Simulation summary

According to PBEsol, Mn2Sr3O5Br2 (space group I4/mmm, #139) has a D(E) averaged from about 0.4 eV below to about 0.4 eV above E_F of 0.160 states/eV per atom and a maximum atom-resolved spin moment of 3.585 μB.

According to PBEsol, In6La (space group P4/nbm, #125) (+1.5% [100] uniaxial strain) has a D(E) averaged from about 0.4 eV below to about 0.4 eV above E_F of 0.283 states/eV per atom and a uniaxial stress (+ tensile, − compressive) of 1.203 GPa.

At the PBEsol level, TiMoN2 (space group P-6) (-1.5% uniaxial strain along [1-100], other dimensions held) shows a D(E) averaged from about 0.4 eV below to about 0.4 eV above E_F of 0.181 states/eV per atom, a total energy per atom referenced to zero strain of 3.933 meV per atom and a uniaxial stress (+ tensile, − compressive) of -7.940 GPa.

According to PBE, Au5Pb2O6 (space group P-31m) has a D(E) averaged from about 0.4 eV below to about 0.4 eV above E_F of 0.298 states/eV per atom.

At the PBE level, Ta2Hf3Se8Te2 (space group P3m1, #156) (P = 0.5 GPa) shows a D(E) averaged from about 0.4 eV below to about 0.4 eV above E_F of 0.370 states/eV per atom.

At the LAK level, AlTa2TiC2 (space group P3m1, #156) shows a D(E) averaged from about 0.4 eV below to about 0.4 eV above E_F of 0.310 states/eV per atom.

According to PBE, Ni3CoTi4Si4 (space group Pm, #6) (-2% (001) biaxial strain) has a D(E) averaged from about 0.4 eV below to about 0.4 eV above E_F of 0.616 states/eV per atom, a total energy per atom referenced to zero strain of 10.85 meV per atom and an average in-plane stress (tensile positive) of -6.619 GPa.

According to PBEsol, In2Mg5 (space group C2/m, #12) (+3% (100) biaxial strain) has a D(E) averaged from about 0.4 eV below to about 0.4 eV above E_F of 0.373 states/eV per atom and an average in-plane stress (tensile positive) of 1.911 GPa.